Calculated properties

Mo₃WO₈ (Pm3̄m, No. 221)
functional: HISS
G_Hill: 193.4 GPa
E_VRH: 485.8 GPa
largest atomic spin magnetic moment: 1.443 μ_B
Poisson's ratio (Voigt–Reuss–Hill average): 0.256
vL (polycrystal): 8.316 km s⁻¹
polycrystalline shear wave velocity: 4.765 km s⁻¹